α-cristobalite SiO2(101) with 4.9 single silanols per nm², reaction O-SiH2I* + H2O → O-SiH2(OH)* + HI (co-reactant's ligand exchange; following O-H* + SiH2I2 → O-SiH2I* + HI; the grafted Si is bonded to one O of the surface), 1.63 nm² cell / ωB97M-V//r2SCAN+rVV10 (remark: r2SCAN+rVV10 missed its lab check on barriers; the saddle covers only part of the step) / activation energy from the adsorbed state: 0.61 eV / transition-state energy relative to the separated reactants: -0.06 eV / reverse activation energy from an intermediate: 0.66 eV
hydrogen-terminated Si(001)-2×1 surface, in-plane strain −3.0% (positive = tensile), reaction Si3H8(g) + H* → SiH3* + Si2H6(g) (exchange with a surface group; the molecule's Si atom gives one of its own H atoms to the leaving group, and takes the surface's) at a surface Si atom, 2.22 nm² surface cell / ωB97M-V//r2SCAN+rVV10 (remark: not checked against measurements; a higher saddle may lie on the way; a lower path may exist) / activation energy from the adsorbed state: 2.02 eV / transition-state energy relative to the separated reactants: 1.46 eV / Eb,rev referenced to the adsorbed products: 2.12 eV / max(Ej − Ei) over all states i and later states j of the reaction path, including the desorbed state: 2.02 eV